NbCuBr2F in P2/m, monoclinic
functional: DFT (r2SCAN)
mean Nb-site bond distance (CN = 2): 2.050 Å